Simulation summary

Compound & Functional & Remark & Thermochemical threshold energy at 0 K [eV] \\
\hline
gas-phase ion-pair formation e⁻ + GeMeF2 → GeF2⁻ + CH3⁺ + e⁻ & r²SCAN-D4//ωB97X-D3(BJ) & not checked against measurements & 10.31 \\